Within DFT (r2SCAN), Ga2AlP3 (P3m1, #156) (P3m1 chemical order, 33% hetero-pairs) is found to have a calculated band gap of 1.79 eV. YAlN2 (P4/mmm, #123) was studied in DFT (PBE), where its calculated band gap equals 0.33 eV. 4H-zinc(II) sulfide was studied in DFT (PBEsol), where its calculated band gap equals 2.04 eV. Measurements on it find a band gap of 3.85 eV (4H). CdZnTe2 (Pmm2, #25) was studied in DFT (PBEsol), where its calculated band gap equals 0.75 eV. Ca2ScTaO6 (P4/mmm, #123) was studied in hybrid DFT (HSE06), where its calculated band gap equals 3.54 eV. scandium(III) telluride (Sc2Te3) (R-3m, #166) was studied in PBE+D3(BJ), where its calculated band gap equals 0.17 eV. Within HSE06@PBE, W4S3Se5 (P3m1) (+1.5% biaxial strain in the (0001) plane) is found to have a calculated band gap of 1.11 eV. Na2TaNbSe6 (R3, #146) was studied in HSE06@PBE, where its calculated band gap equals 1.53 eV. Within DFT (PBEsol), zirconium diarsenide (ZrAs2) (Pnma, #62) is found to have a calculated band gap of 0.00 eV. Within DFT (PBE), Zr3N2 (R-3c, #167) ((10-10) in-plane biaxial strain of -0.5%) is found to have a calculated band gap of 0.00 eV. Li2CoCl4 (Cmmm, #65) was studied in r2SCANh (remark: doubtful: the cells may differ in a second way, such as a distortion that only some of them made, so their differences needn't come from the stated change), where its calculated band gap equals 2.61 eV. LiBiSe3 (R-3c) was studied in HSE06+D3(BJ)-ATM, where its calculated band gap equals 0.00 eV. Within DFT (PBEsol), Ti2CS2 (I4/mmm) (at 8 GPa) is found to have a calculated band gap of 0.00 eV. Within WC, TaVRu2 (P4/mmm, #123) (-2.25% equibiaxial strain in (001), other strain components zero) is found to have a calculated band gap of 0.00 eV. Within r2SCAN+rVV10, Nb3W3C2N4 (Cm, #8) (+2.25% equibiaxial strain in (001), other strain components zero) is found to have a calculated band gap of 0.00 eV. BaTi2SnO6 (R32) (at 6 GPa) was studied in DFT (PBEsol), where its calculated band gap equals 1.30 eV.